Simulation summary

| Crystal | Space group | System | Method | Remark | Surface energy [J/m^2] |
|---|---|---|---|---|---|
| tetragonal double perovskite Sr2ZnWO6 | - | (100) facet, 11.1 Å film | PET-OMat-S+D3(BJ) (machine-learned potential) | - | 1.36 |
| Rh5Al | Cmmm | (100) facet, 11.3 Å film | PET-OMat-S (machine-learned potential) | - | 2.20 |
| TlInF3 | C2/m | (110) facet, 16.7 Å film | PBEsol | - | 0.20 |
| HfVO4 | Pmmm | (100) facet, 7.7 Å film | LDA | doubtful: it includes the strain energy of another functional's geometry | 1.88 |
| Sc3Rh2In3 | P-62m | (10-10) facet, 19.2 Å film | r2SCAN+SOC | - | 1.55 |
| Pt2NiZn | I4/mmm | (100) surface, 7.8 Å film | PBEsol | - | 2.10 |
| RaPo | Fm-3m | (001) facet, 14.6 Å film | r²SCAN | - | 0.26 |
| Ti2VN3 | P21/m | (010) facet, 5.9 Å film | PBEsol | - | 2.81 |
| YCu3P2 | C2/m | (001) facet, 6.3 Å film | HSE06 | doubtful: it includes the strain energy of another functional's geometry | 0.90 |
| Li2GeF6 | P42/mnm | (101) surface, 8.1 Å film | r²SCAN | - | 0.35 |
| TiBiSe2 | P-6m2 | (11-20) facet, 7.0 Å film | SevenNet-l3i5 (machine-learned potential) | - | 0.58 |
| Pt4NiCu5 | C2/m | (100) facet, 13.0 Å film | EAM (force field) | - | 2.65 |